DFT results

When MgLa3Y2 (space group P4/mmm) (+1.5% strain applied along the [110] axis) is calculated with DFT (PBEsol), the unit-cell parameter a is 3.683 angstrom, the c-axis length is 14.18 angstrom, the volumetric mass density is 5.340 g/cm3, the average nearest-neighbour interatomic distance is 3.468 angstrom, the shortest center-to-vertex distance in the Mg coordination polyhedron is 3.388 angstrom and the maximum distance from Mg to its first-shell neighbors is 3.683 angstrom.
We ran DFT-LDA on ScSnTe (space group P4/nmm) (+1% biaxial strain in the (001) plane, other dimensions held) and found that its density of electronic states g(E) within roughly 0.2 eV on either side of the Fermi level is 0.512 states/eV per atom, its total energy per atom referenced to zero strain is 2.641 meV atom⁻¹ and its average in-plane stress (σxx + σyy)/2 (tensile > 0) is 1.833 GPa.